Computed values

rev-vdW-DF2 gives a neutral Pd vacancy in Ba2PtPdGa6 (R-3m) (40-atom cell) a mean density of states in a window of roughly ±0.4 eV centred on EF of 0.357 states/eV per atom.
HSE06 gives a neutral missing N atom (v_{N}) (site 2 of 5) in In5GaN5Sb (P3m1) (36-atom cell) a mean density of states in a window of roughly ±0.4 eV centred on EF of 0.116 states/eV per atom.
N12 predicts that Ti6ZnBi (P-6m2) (remark: doubtful: the average over energy may be far from the value at the Fermi level itself, and can even change the other way) has a mean density of states in a window of roughly ±0.4 eV centred on EF of 1.314 states/eV per atom.
PBEsol gives UB2C (R-3m) a mean density of states in a window of roughly ±0.4 eV centred on EF of 0.950 states/eV per atom, a spin polarization around the Fermi energy of 29.15 % and a maximum local spin moment of 1.412 μ_B.
r²SCAN-L gives A15 V3Sn (Pm-3n) a mean density of states in a window of roughly ±0.4 eV centred on EF of 1.344 states/eV per atom.
HSE03 predicts that a neutral missing Pt atom (v_{Pt}) (next to 2 Ag and 8 Pt) in Pt8Ag (I4/mmm) (27-atom cell) has a mean density of states in a window of roughly ±0.4 eV centred on EF of 0.823 states/eV per atom.
PBEsol predicts that Mn incorporated on the Sn sublattice (Mn_{Sn}) (next to 3 Ge and 1 Sn) in Sn2Ge3 (Cm) (1 in 12) has a mean density of states in a window of roughly ±0.4 eV centred on EF of 0.198 states/eV per atom, a spin polarization around the Fermi energy of 23.18 %, a total spin magnetic moment of the cell of 3.589 μ_B and a maximum local spin moment of 3.409 μ_B.
PBEsol gives Gd incorporated on the In sublattice (Gd_{In}) in Ti2InN MAX phase (1 in 8) a mean density of states in a window of roughly ±0.4 eV centred on EF of 0.628 states/eV per atom, a spin polarization around the Fermi energy of 0.62 %, a total spin magnetic moment of the cell of 8.178 μ_B and a maximum local spin moment of 7.145 μ_B.
r²SCAN predicts that a neutral Ga vacancy (4-fold site) in CaAg2Ga2 (P4/nmm) (30-atom cell) has a mean density of states in a window of roughly ±0.4 eV centred on EF of 0.443 states/eV per atom.
HSE12s predicts that Mo incorporated on the W sublattice (Mo_{W}) (site 4 of 4) in NbW7 (P4/mmm) (1 in 28) has a mean density of states in a window of roughly ±0.4 eV centred on EF of 0.310 states/eV per atom.
r²SCAN gives a neutral missing N atom (v_{N}) (next to 4 Hf and 2 Sc) in ScHf3N4 (Pm-3m) (32-atom cell) a mean density of states in a window of roughly ±0.4 eV centred on EF of 0.301 states/eV per atom.
LDA gives aluminum (I4/mmm) a mean density of states in a window of roughly ±0.4 eV centred on EF of 0.385 states/eV per atom.
PBEsol gives a neutral Li-on-Os antisite in Ba2LiOsO6 (Fm-3m) (40-atom cell) a mean density of states in a window of roughly ±0.4 eV centred on EF of 0.451 states/eV per atom.
HSE06 gives Br substituting for B in AlB2-type HfB2 (P6/mmm) (1 in 16) (remark: doubtful: the cell, or its vacuum, may be too small for this result) a mean density of states in a window of roughly ±0.4 eV centred on EF of 0.146 states/eV per atom.
r²SCAN+rVV10 predicts that V4Mo2MnFe (Pmm2) (remark: doubtful: the average over energy may be far from the value at the Fermi level itself, and can even change the other way) has a mean density of states in a window of roughly ±0.4 eV centred on EF of 0.613 states/eV per atom.
PBEsol predicts that Al4HfZr2C6 (R-3m) has a mean density of states in a window of roughly ±0.4 eV centred on EF of 0.164 states/eV per atom, a polycrystalline shear modulus in the Voigt-Reuss-Hill approximation of 137.0 GPa, a Hill Young's modulus EH of 334.8 GPa, a C11 of 394.7 GPa, a C12 of 130.7 GPa and a C13 of 91.50 GPa.